DFT results

NaI (space group Fm-3m) / revPBE / formation energy per atom: -1.3 eV atom⁻¹ [observed: formation enthalpy -287.9 kJ/mol (rock salt (B1), 298 K)]
Sb5O7I (space group P21/c) / r2SCAN meta-GGA / formation energy per atom: -1.3 eV atom⁻¹
EuIr2Si2 (space group No. 139) / optB86b-vdW / formation energy per atom: -1.0 eV atom⁻¹
Cu3N (space group Pm-3m) / DFT (PBE) / formation energy per atom: 0.3 eV atom⁻¹ [observed: formation enthalpy 74.4 kJ/mol (D0_9, 298.15 K)]